Simulation summary

| crystal | symmetry | method | bulk/shear modulus ratio | speed of longitudinal sound waves [km s⁻¹] | transverse acoustic velocity [km s⁻¹] | Debye sound velocity vD [km s⁻¹] | Debye characteristic temperature [K] | minimum lattice thermal conductivity [W m⁻¹ K⁻¹] |
|---|---|---|---|---|---|---|---|---|
| strontium cobalt iridium oxide Sr₄CoIr₃O₁₂ | P-1, No. 2 | r2SCAN+U | 2.62 | 5.62 | 2.83 | 3.17 | 409 | 1.2 |